Computed values

transition-state theory on optB88-vdW//r2SCAN+rVV10 run on H/Si(110) (1 H on each first-layer Si), (dimethylamino)trimethylsilane adsorbed, in-plane cell area 1.25 nm² (remark: not checked against measurements) finished: log10 of the rate constant of molecular desorption in s⁻¹ (150 °C) = 10.9, log10 of the rate constant of molecular desorption in s⁻¹ (250 °C) = 12.0, log10 of the rate constant of molecular desorption in s⁻¹ (350 °C) = 12.8
transition-state theory on r2SCAN+rVV10 run on TiN (100), bare, tricarbonyl(trimethylenemethane)ruthenium adsorbed on a full inhibitor layer of butanal (bound by butanal → C4H7O* + ½ H2; 5.6 per nm²), in-plane cell area 1.78 nm² (remark: not checked against measurements; its electronic state is in doubt; with estimated vibrations) finished: log10 of the rate constant of molecular desorption in s⁻¹ (150 °C) = 12.8
transition-state theory on optB88-vdW//r2SCAN+rVV10 run on clean ruthenium (0001) surface, tetrakis(dimethylamido)titanium adsorbed on a full inhibitor layer of butanethiol (bound by BuSH → C4H9S* + ½ H2; 5.7 per nm²), in-plane cell area 1.57 nm² (remark: not checked against measurements; with estimated vibrations) finished: log10 of the rate constant of molecular desorption in s⁻¹ (150 °C) = 10.5, log10 of the rate constant of molecular desorption in s⁻¹ (250 °C) = 12.2
transition-state theory on r2SCAN+rVV10 run on a-SiO₂ (4.1 OH/nm²), tricarbonyl(2,3-dimethylbutadiene)ruthenium adsorbed on a full inhibitor layer of (dimethylamino)trimethylsilane (bound by SiMe3(NMe2) + H* → SiC3H9* + C2H7N; 2.8 per nm²), less one molecule per cell,, in-plane cell area 1.45 nm² (remark: not checked against measurements; one patch of a glass that a learned potential made; the slab has a lower form; with estimated vibrations) finished: log10 of the rate constant of molecular desorption in s⁻¹ (150 °C) = 12.0
transition-state theory on optB88-vdW//r2SCAN+rVV10 run on bare W(110), Mo(CO)6 adsorbed on a full inhibitor layer of iodoethane (bound by EtI → C2H4* + I* + ½ H2; 2.7 per nm²), less one molecule per cell,, 1.48 nm² cell (remark: not checked against measurements; the reference layer relaxed to a lower form; with estimated vibrations) finished: log10 of the rate constant of molecular desorption in s⁻¹ (150 °C) = 11.2, log10 of the rate constant of molecular desorption in s⁻¹ (250 °C) = 12.8
transition-state theory on r2SCAN+rVV10 run on Cu₂O(100) with 5.6 bridging OH/nm² (model of native copper oxide), bis(ethylcyclopentadienyl)ruthenium adsorbed on a full inhibitor layer of ethanol (bound by EtOH + OH* → C2H5O* + H2O; 5.6 per nm²), in-plane cell area 1.43 nm² (remark: not checked against measurements; with estimated vibrations) finished: log10 of the rate constant of molecular desorption in s⁻¹ (150 °C) = 12.9
transition-state theory on ωB97M-V//r2SCAN+rVV10 run on amorphous Si₃N₄ surface with 4.3 NH₂ nm⁻² and 4.3 NH nm⁻², tricarbonyl(trimethylenemethane)ruthenium adsorbed on a full inhibitor layer of trichloro(propyl)silane (bound by Si(nPr)Cl3 + H* → SiC3H7Cl2* + HCl; 2.6 per nm²), less one molecule per cell,, in-plane cell area 1.16 nm² (remark: not checked against measurements; one patch of a glass that a learned potential made; the slab has a lower form; with estimated vibrations) finished: log10 of the rate constant of molecular desorption in s⁻¹ (150 °C) = 12.1
transition-state theory on ωB97M-V//r2SCAN+rVV10 run on a-HfO₂ (6.7 OH/nm²), trichloro(cyclopentadienyl)hafnium adsorbed on a full inhibitor layer of bis(dimethylamino)dimethylsilane (bound by SiMe2(NMe2)2 + H* → SiC4H12N* + C2H7N; 1.7 per nm²), in-plane cell area 1.19 nm² (remark: not checked against measurements; one patch of a glass that a learned potential made; with estimated vibrations) finished: log10 of the rate constant of molecular desorption in s⁻¹ (150 °C) = 11.3, log10 of the rate constant of molecular desorption in s⁻¹ (250 °C) = 12.6
transition-state theory on ωB97M-V//r2SCAN+rVV10 run on amorphous Al2O3 with 7.2 OH per nm², isopropoxodimethylaluminium adsorbed on a full inhibitor layer of aniline (bound by aniline + OH* → C6H6N* + H2O; 4.5 per nm²), 1.11 nm² cell (remark: not checked against measurements; one patch of a glass that a learned potential made; the slab has a lower form; with estimated vibrations) finished: log10 of the rate constant of molecular desorption in s⁻¹ (150 °C) = 11.7, log10 of the rate constant of molecular desorption in s⁻¹ (250 °C) = 12.8